Calculations on non-crystalline Ge–As–Sb–Te (33 at.% Ge, 30 at.% As, 6 at.% Sb and 31 at.% Te) with r2SCAN+rVV10 (remark: a learned potential made the glass) yield a density of 5.421 g/cm3, an elastic modulus of 34.2 GPa, an average coordination number Z of 3.05, an average bond distance of 2.609 Å and a formation energy of 0.0876 eV/atom.

Calculations on non-crystalline HfTaO$_x$ (Hf:Ta = 93:7) with r2SCAN+rVV10 (remark: a learned potential made the glass) yield a density of 9.342 g/cm3, an elastic modulus of 137 GPa, an average cation CN of 6.35, an average bond distance of 2.094 Å and a formation energy of -3.67 eV/atom.

With r2SCAN, we obtain for amorphous In69W20Ga11 oxide (remark: a learned potential made the glass) a DC dielectric constant of 16.3.

Calculations on non-crystalline Si$_{0.35}$P$_{0.3}$Zr$_{0.19}$B$_{0.16}$O$_x$ with r2SCAN with HSE06's shift (remark: a learned potential made the glass) yield a calculated Tauc gap of 5.81 eV and a refractive index at 633 nm of 1.605.

Calculations on non-crystalline Ge–Te–Se (22 at.% Ge, 66 at.% Te and 12 at.% Se) with r2SCAN+rVV10 (remark: a learned potential made the glass) yield a density of 5.243 g/cm3, an elastic modulus of 17.9 GPa, an average coordination number Z of 2.51, an average bond distance of 2.649 Å and a formation energy of 0.0369 eV/atom.

Calculations on amorphous Ta39Zr38Hf23 oxide with r2SCAN (remark: a learned potential made the glass) yield a DC dielectric constant of 21.2.

Calculations on non-crystalline Sn–Ge–Te–Se (13 at.% Sn, 48 at.% Ge, 23 at.% Te and 16 at.% Se) with r2SCAN with HSE06's shift (remark: a learned potential made the glass; this method failed a lab check: Tauc gap, between like materials) yield a calculated Tauc gap of 0.416 eV.

With r2SCAN with HSE06's shift, we obtain for non-crystalline Si–As–Te (21 at.% Si, 22 at.% As and 57 at.% Te) (remark: a learned potential made the glass) a refractive index at 1550 nm of 3.365.

Calculations on amorphous Ta52Ga26Zn22 oxide with r2SCAN+rVV10 (remark: a learned potential made the glass) yield a density of 6.929 g/cm3, an elastic modulus of 100 GPa, an average cation CN of 5.11, an average bond distance of 1.954 Å and a formation energy of -2.58 eV/atom.

With r2SCAN with HSE06's shift, we obtain for non-crystalline Zr-Hf-La-O-N (cation ratio Zr:Hf:La = 58:27:15, N/(N+O) = 0.28) (remark: a learned potential made the glass) a calculated Tauc gap of 3.46 eV and a refractive index at 633 nm of 2.375.

With r2SCAN with HSE06's shift, we obtain for non-crystalline Ge–As–Te–Se (15 at.% Ge, 7 at.% As, 14 at.% Te and 64 at.% Se) (remark: a learned potential made the glass; this method failed a lab check: Tauc gap, between like materials) a calculated Tauc gap of 1.36 eV.

Calculations on non-crystalline Zr$_{0.68}$La$_{0.17}$Si$_{0.15}$O$_x$ with r2SCAN+rVV10 (remark: a learned potential made the glass) yield a density of 5.280 g/cm3, an elastic modulus of 110 GPa, an average cation CN of 6.26, an average bond distance of 2.167 Å and a formation energy of -3.59 eV/atom.